thermal atomic layer deposition of CoSi on the Co/Si-terminated (100) surface of CoSi by sequential exposure to Co(acac)3 and Si₂H₆, doses: 10 Pa for 2 s then 100 Pa for 10 s, with 5 s purges, acac: acetylacetonate by a mean-field microkinetic model on rev-vdW-DF2 (worse than guessing on published processes) (remark: this model missed its lab check; the model has no sink for the precursor's carbon, so any that stays limits growth; no growth of CoSi, with solid SiC favoured; that may be false, as this functional puts deposition too far uphill) -> net number of Co atoms deposited per unit area per cycle at 300 °C 0.00 atoms/nm², net number of Si atoms deposited per unit area per cycle at 300 °C 0.00 atoms/nm², net number of Co atoms deposited per unit area per cycle at 400 °C 0.00 atoms/nm², net number of Si atoms deposited per unit area per cycle at 400 °C 0.00 atoms/nm²
thermal ALD of CoSi2 on Si-terminated CoSi2(111) from Co(tmeda)Cl2, then SiCl4, then H2, doses: 10 Pa for 2 s then 100 Pa for 10 s then 100 Pa for 10 s, with 5 s purges, tmeda: tetramethylethylenediamine by a mean-field microkinetic model on optB88-vdW//rev-vdW-DF2 (worse than guessing on published processes) (remark: this model missed its lab check; growth from the precursor alone may be false; the precursor already loosens a ligand as it lands; the model has no sink for the precursor's carbon, so any that stays limits growth; some by-products' volatility is assumed; saturation is unsure, as dense layers rebuild the surface; self-limited growth, off the film's composition) -> net number of Co atoms deposited per unit area per cycle at 300 °C 4.2 atoms/nm², net number of Si atoms deposited per unit area per cycle at 300 °C 0.00 atoms/nm², net number of Co atoms deposited per unit area per cycle at 400 °C 4.1 atoms/nm², net number of Si atoms deposited per unit area per cycle at 400 °C 0.00 atoms/nm²